Calculated properties

When Mg6ScCa5 (Immm, No. 71) is calculated with DFT (r2SCAN), the elastic constant C11 is 62.4 GPa, the elastic constant C12 is 24.1 GPa, the elastic constant C13 is 1.5 GPa, the elastic constant C22 is 42.1 GPa, the elastic constant C23 is 23.0 GPa and the elastic constant C33 is 63.1 GPa.

We ran DFT (r2SCAN) on ErMoB4 (Pbam) and found that its modulus of rigidity is 202 GPa, its Young's modulus E is 467 GPa, its Poisson's coefficient ν is 0.16, its density ρ is 8.15 g/cm^3, its bulk modulus −V(∂P/∂V) is 226 GPa and its universal anisotropy is 0.05.

We ran DFT (r2SCAN) on full-Heusler SnFeRh2 (Fm-3m, No. 225) and found that its interband contribution to ε2 at 3 eV is 20 and its interband contribution to ε2 at 5 eV is 8.7.

We ran hybrid DFT (HSE06) on rhombohedral Zn3B7O13Cl boracite and found that its calculated direct gap Eg^dir is 6.74 eV and its calculated electronic band gap Eg with SOC included is 6.74 eV.

We ran DFT (r2SCAN) on PuLiAs2 (Pm, No. 6) and found that its minimum As–As interatomic distance is 2.59 Å, its minimum Li–As interatomic distance is 2.60 Å and its minimum Pu–As interatomic distance is 3.00 Å.

We ran r2SCAN+rVV10 on RbH2Cl (Pmmn, No. 59) and found that its hole effective mass along the b axis is 3.5 m_0, its m*h,a is 4.2 m_0 and its hole effective mass along the c axis is 12 m_0.

We ran r2SCAN shifted to the HSE06 gap+SOC on BiCsSiS4 (P2_1/c, No. 14) and found that its calculated energy difference ΔE (absorption onset minus band gap) is 0.08 eV, its optical absorption edge at 10 μm⁻¹ (direct transitions only) is 2.80 eV, its α_direct at λ = 589 nm is 0.00 per μm and its ideal solar cell efficiency for a 0.5 μm thick absorber with direct absorption only is 8.1 %.

We ran DFT (r2SCAN) on Pu3GaS6 (Cmc2_1, No. 36) and found that its energy above hull (E_hull) is 0.0 meV/atom, its cohesion energy is 4.87 eV atom⁻¹, its density ρ is 6.80 g/cm^3 and its ΔHf (incl. SOC) is -1.812 eV atom⁻¹.

When Rb2KGaCl6 (P-3m1) is calculated with hybrid DFT (HSE06), the calculated energy band gap is 4.8 eV.

When Cu2InAlTe4 (I-4) is calculated with r2SCAN+rVV10, the n(Cu 3d) per atom summed over filled states is 9.8, the VBM-referenced center of mass of the occupied Cu 3d partial DOS is -2.17 eV, the n(In 5s) per atom summed over filled states is 1.2, the VBM-referenced center of mass of the occupied In 5s partial DOS is -6.43 eV, the n(In 5p) per atom summed over filled states is 1.7 and the n(Al 3p) per atom summed over filled states is 1.8.

When Y3RbF10 (Fm-3m, No. 225) is calculated with r2SCAN+SOC, the SOC-induced valence-band spin splitting is 0.00 meV, the valence-band linear Rashba/Dresselhaus spin-splitting coefficient is 0.00 eV Å, the SOC-induced conduction-band spin splitting is 0.00 meV and the conduction-band spin-splitting constant α is 0.00 eV Å.

When Cu3HoPb2Sr2O8 (P2_1/c, No. 14) is calculated with DFT (r2SCAN), the modulus of rigidity is 45.9 GPa, the Young's modulus E is 120 GPa, the Poisson's coefficient ν is 0.31, the density ρ is 7.81 g/cm^3, the bulk modulus −V(∂P/∂V) is 103 GPa and the universal anisotropy is 1.0.